Calculated properties

* interstitial O near the interface of SiO2 on the polar faces of 4H-SiC, 4.6 Å into the 4H-SiC from interface 1, the Si face, (0001), of 4H-SiC against SiO2, bonded to 1 C + 1 Si at charge 0, bonded to 3 Si at charge -2: TASK (remark: one site in one model; a metastable level in HSE06; a charge may be bound only by the small cell; the same calculation in HSE06 missed its lab check) thermodynamic charge-state transition energy (-1/-2) measured from the valence band top of 4H-SiC 1.94 eV